| formula | space group | theory | result |
|---|---|---|---|
| HLiO<sub>5</sub>Si<sub>2</sub> | C2/m | r²SCAN | magnetic moment 0.00 μ_B/atom |
| As<sub>3</sub>Ni<sub>2</sub>Ti<sub>4</sub> | Amm2 | r²SCAN | bulk modulus 165 GPa |